DFT results

compound, space group, case, functional, remark, result
"hydroxyl-covered (111) facet of bixbyite-structured In₂O₃ carrying 3.4 bridged OH groups per square nanometer, after taking up 1.1 HCl per square nanometer", -, 1.78 nm² cell, HSE06//r2SCAN+rVV10, "a rebuilt layer, which a real surface needn't reach", shift of the vacuum level from the unmodified surface (against the potential deep in the slab) 0.73 eV
Mg replacing Al at the 180° (101̄0) DW in wurtzite-phase AlN, -, "the zigzag inversion boundary IDB*, at -2% biaxial strain across the polar axis, charge -1, one defect per 92 Å² of wall", LDA on r2SCAN+rVV10 geometries, "not checked against measurements; a deeper place may be missing; uncorrected for its images' field, which can attract the wall", binding energy to the wall (positive if they attract) 0.053 eV
gas-phase ion-pair dissociation e⁻ + AuCl(NH₃) → Au(NH₃)⁺ + Cl⁻ + e⁻, -, -, PBE0-D3(BJ)//ωB97X-D3(BJ), not checked against measurements, thermochemical threshold energy at 0 K 7.63 eV
amorphous In-Ga-Zn oxide (In:Ga:Zn = 3:1:1), -, "O atom (bonded to 4 In and 1 Ga; to 3 In and 1 Ga without the defect; 3.42 Å from the defect) at interstitial H (charge -1; as H on metal; nearest metals Zn at 1.6 Å, Zn at 1.7 Å, In at 2.6 Å, In at 2.7 Å and In at 3.5 Å)", HSE06 on r2SCAN geometries, "such values missed their lab check; a learned potential made the glass; usually not the lowest form at this charge; includes a lasting rearrangement of the glass; the sign means little, as η is near 1", quadrupole coupling C_Q of ¹⁷O 2.25 MHz
a-InGaZnO₄ obtained at a quenching rate of 3 K ps⁻¹, -, "O atom (bonded to 3 In and 1 Zn; 2.85 Å from the defect) at an O vacancy holding one H (charge +1; as H on metal; the missing O was bonded to 3 In; nearest metals In at 2.1 Å, In at 2.1 Å, In at 2.2 Å, Zn at 2.9 Å and Ga at 3.4 Å)", LAK on r2SCAN geometries, such values missed their lab check; a learned potential made the glass, quadrupole coupling C_Q of ¹⁷O -2.87 MHz
m-ZrO₂, -, "Zr-site vacancy (V_Zr), net spin 0 μB at charge -2 and 1 μB at charge -3, in a metastable form at charge -3", HSE06, "one charge is never the lowest (negative U); the carrier changes its orbital on the way; one vibration describes it poorly; the host also self-traps holes; from an extrapolated curve; such barriers missed their lab check, and real ones can be far lower", Marcus capture barrier (hole capture at charge -3) 0.11 eV
amorphous SiO₂ with 4.1×10¹⁴ OH/cm², -, "tricarbonyl(trimethylenemethane)ruthenium adsorbed on a full inhibitor layer of methanesulfonic acid (bound by MeSO3H + OH* → CH3SO3* + H2O; 3.4 per nm²), 1.45 nm² cell", HSE06-D3(BJ)//r2SCAN+rVV10, not checked against measurements; one patch of a glass that a learned potential made; the slab has a lower form, molecular adsorption energy (negative if bound) -0.68 eV
clean TiN(100), -, "reaction [C4H9S]* + Ru(dmbd)(CO)3 → [C4H9S]Ru(dmbd)(CO)2* + CO (Ru(dmbd)(CO)3 = tricarbonyl(2,3-dimethylbutadiene)ruthenium) at a full inhibitor layer of butanethiol (bound by BuSH → C4H9S* + ½ H2; 5.6 per nm²), less one molecule per cell,, 1.78 nm² cell", rev-vdW-DF2//r2SCAN+rVV10, not checked against measurements; a spectator ligand has slipped on or left its metal; the reference layer relaxed to a lower form; the separated products may be too high, reaction energy (from the separated reactants to the separated products) 2.35 eV
"(benzene)(1,3-cyclohexadiene)ruthenium adsorbed on bare W(110)", -, "coverage 0.88 per nm², intact", rev-vdW-DF2, "partly dissociated, with a bond stretched by over 18%", shortest bond from adsorbate Ru to surface W 2.63 Å
Y-doped 180° (100) domain wall (Y on the Hf site) in the polar orthorhombic Pca2_1 phase of Hf₀.₅Zr₀.₅O₂, -, "with the tetragonal pattern reversed and the polar layers in register, cations ordered in planes that alternate along c, charge -1, defect at (0, 0, 0) of the non-polar parent's cell, one defect per 51 Å² of wall, wall moving with oxygen crossing the cation plane", r2SCAN+rVV10, not checked against measurements, barrier for the same area of wall without the defect 0.112 eV
adsorbate-free Ru (0001) facet, -, "N atom (bonded to 2 C and Si, and to Ru of the surface) of intact adsorbed SiMe3(NMe2), coverage 0.99 per nm²", PBEsol ΔSCF on r2SCAN+rVV10 geometries, "its lab check passed, but had no case like this", "core-level N 1s binding energy (from the Fermi level, calibrated to one measured line) 399.43 eV"
Mo₃Al, Pm3̄n, "H bound to the Mo vacancy, H next to 3 Mo and 1 Al", r2SCAN, -, Bader charge of H -0.44 e; Bader volume of H 5.0 Å³